{"compound": "amorphous phase of In-Ga-Zn-O with 1:3:2 cation stoichiometry", "system": "Ga atom (neighbours O at 1.82, 1.86 and 1.90 Å; H at 1.60 Å; nearest metal In at 2.97 Å; 1.6 Å from the defect) at an O vacancy holding one H (charge -1; as H on metal; the missing O was bonded to 2 In, 1 Ga and 1 Zn; nearest metals Ga at 2.1 Å, In at 2.2 Å, Zn at 2.2 Å, In at 2.4 Å and Zn at 3.2 Å)", "method": "LAK on r²SCAN geometries", "remark": "such values missed their lab check; a learned potential made the glass; it may ionize in a larger cell; metals trap two of the electrons, and in HSE06 such forms are almost never as stable as charge +1", "quadrupole coupling C_Q of ⁷¹Ga [MHz]": -17.6, "field-gradient asymmetry η": 0.58}
{"compound": "gas-phase reaction Cu(acac)(PF3) → Cu(acac) + PF3", "system": "acac: acetylacetonato", "method": "a collision-limit estimate on r²SCAN-D4//PBE0-D3(BJ)", "remark": "not checked against measurements", "log10 of an upper bound on the high-pressure rate constant in s⁻¹ (200 °C)": -1.1, "log10 of an upper bound on the high-pressure rate constant in s⁻¹ (300 °C)": 2.3, "log10 of an upper bound on the high-pressure rate constant in s⁻¹ (400 °C)": 4.7}
{"compound": "gas-phase ligand exchange NiH(tmeda)Cl + BH3 → NiH2(tmeda) + BH2Cl", "system": "tmeda: tetramethylethylenediamine", "method": "r²SCAN-D4//ωB97X-D3(BJ)", "remark": "not checked against measurements; a ground state's spin is unsure", "transition-state enthalpy at 298 K (relative to the separated reactants, triplet path, step 1 of 2) [kJ/mol]": -4.6}
{"compound": "bare Ta(110)", "system": "W atom (in Cl3W; bonded to 3 Cl, and to 4 Ta of the surface) of the adsorbed product of the step WCl4* → WCl3* + Cl* (earlier: WCl5 dissociates at its bond to Cl), coverage 0.81 per nm²", "method": "PBEsol ΔSCF on r²SCAN+rVV10 geometries", "remark": "its lab check passed, but had no case like this; its calibration, in a metal, may not carry over; the product may have lower forms; less sure for a transition metal in a compound", "core-level W 4f7/2 binding energy (from the Fermi level, calibrated to one measured line) [eV]": 30.89}
{"compound": "β-gallium oxide", "space_group": "C2/m", "system": "O_i–Al_Ga, charge +1, at a 6-fold site of Ga and a 3-fold site of O, C1 symmetry, local vibrational mode: the only one, mainly a stretch of O-O", "method": "r2SCAN", "share of the mode's kinetic energy (on the defect's O)": 0.52, "share of the mode's kinetic energy (on an O 1.33 Å from the defect's O)": 0.48}
{"compound": "SiH3SiH2 adsorbed on Ru/Si-terminated CsCl-type RuSi(110) precovered with 2.1 tmm per nm²", "system": "0.97 nm² cell, tmm: trimethylenemethane", "method": "rev-vdW-DF2", "remark": "this method missed its lab check on clean surfaces; a bond is so stretched that an adsorbate may be little more than its pieces", "formation energy (against SiH4(g) and H2(g)) [eV]": -2.42}
{"compound": "reaction Mo((CH3)3CN)2* → Mo((CH3)3CN)* + (CH3)3CN* on Si-terminated Mo5Si3(110)", "method": "RPBE//rev-vdW-DF2", "remark": "this method puts whole depositions too far uphill", "reaction energy (each species adsorbed separately) [eV]": -0.27}
{"compound": "single cobalt atom on the (110) face of iridium", "method": "transition-state theory on r²SCAN+rVV10 with PBEsol's prefactor", "remark": "this method missed its lab check on barriers; the slab's magnetism may be an artefact; the prefactor is assumed, and may be tenfold off", "rate per path of exchange with a surface atom (25 °C) [s⁻¹]": 5.5e-08, "rate per path of exchange with a surface atom (100 °C) [s⁻¹]": 0.00048, "rate per path of exchange with a surface atom (250 °C) [s⁻¹]": 15, "rate per path of exchange with a surface atom (400 °C) [s⁻¹]": 4400}
{"compound": "AlN(10-10) fully covered with Al-OH and N-H groups (one OH per top Al, one H per top N)", "system": "N atom (bonded to 2 C and Hf; one of 4 alike) of intact adsorbed Hf(NMe2)4, θ = 1.08 nm⁻²", "method": "r²SCAN+rVV10", "remark": "the surface is metastable, as it has a lower form; at best metastable, as a reacted form is lower", "shortest bond length N-C [Å]": 1.44, "longest bond length N-C [Å]": 1.45, "bond length N-Hf [Å]": 2.06, "height above the adsorbate-free surface's top heavy atom [Å]": 2.6}
{"compound": "hexagonal palladium silicide", "space_group": "P-62m", "system": "Na_Pd, most favorable crystallographically distinct site, rich conditions limited only by the pure elements or spontaneous vacancies, no other intermetallics or compounds included", "method": "RPBE on r²SCAN geometries", "remark": "not checked against measurements", "solution energy (Pd-rich, Na from bulk Na) [eV]": 0.98, "solution energy (Si-rich, Na from bulk Na) [eV]": -0.01}
{"compound": "a-InZnO (In:Zn = 2:1)", "system": "In atom (bonded to 6 O; 3.07 Å from the defect) at an O vacancy with one H 4.4 Å away (charge -1; as H on metal; the missing O was bonded to 2 In and 2 Zn; the metals nearest to the vacant site are In at 1.8 Å, In at 2.0 Å, Zn at 2.2 Å, Zn at 3.2 Å and In at 3.5 Å)", "method": "r2SCAN", "remark": "not checked against measurements; a learned potential made the glass; the structure isn't a minimum in HSE06; it may ionize in a larger cell; metals trap two of the electrons, and in HSE06 such forms are almost never as stable as charge +1; without the cell's charged background, about 0.2 eV higher per unit of positive charge; with the core hole its sign may differ", "initial-state In 1s binding-energy shift (relative to its element's mean in the defect-free film) [eV]": 0.20, "initial-state In 1s binding-energy shift (relative to the same atom without the defect) [eV]": 0.10}
{"compound": "4H-SiC(000-1):H (one H per top C atom) following adsorption of 2.0 HF per square nanometre", "system": "removal of one surface atom as SiF(g), 0.98 nm² supercell", "method": "HSE06//r²SCAN+rVV10", "remark": "not checked against measurements; a rebuilt layer, which a real surface needn't reach; an upper bound; on the hexagonally stacked one of this polytype's two terraces", "removal energy (at the easiest site found, with any ligands taken from the surface) [eV]": 8.86}
{"compound": "Cl on O's site in amorphous In-Ga-Zn oxide (In:Ga:Zn = 2:1:2)", "system": "mean over sites", "method": "DD-PBE0", "remark": "a learned potential made the glass; not checked against measurements; a lower hop is often missed; one hop doesn't show how mobile it is; the sites that gave a value needn't be typical", "lowest single-hop barrier (charge +1, Cl moves to another place) [eV]": 1.36}
{"compound": "Au at the coincidence interface of Mo(001) with TiN(001)", "system": "one solute atom per 0.79 nm², matched at 8:9 surface cells, rotated by 45°, TiN strained by -0.7% and -0.7%", "method": "RPBE", "remark": "the same calculation in r2SCAN missed its lab check; an idealized interface, with no sites tried inside the TiN", "Rice-Wang change in the work of separation per solute atom (negative if embrittling) (solute on the TiN fracture surface) [eV]": 1.70}
{"compound": "H_i near the interfaces of HfO2 with a SiO2 interlayer on Si(001)", "system": "interface 4, a-SiO2 on the lower Si(001) face, 0.5 Å into the SiO2, charge +1: bonded to 1 O, charge -1: bonded to 1 Si", "method": "TASK", "remark": "one site in one model; its rebonding leaves an atom further out short of a bond; its depth differs with its charge; the same calculation in HSE06 missed its lab check", "effective correlation energy U (charge 0) [eV]": -1.24}
{"compound": "Al(Me-amd)I adsorbed on Al-terminated NiAl(100)", "system": "Me-amd: N,N'-dimethylacetamidinate", "method": "rev-vdW-DF2", "remark": "some starts fell apart, so it may be short-lived", "work function change on adsorption (one adsorbate per 1.0 nm²) [eV]": 0.11, "highest harmonic wavenumber of the adsorbate [cm-1]": 3005}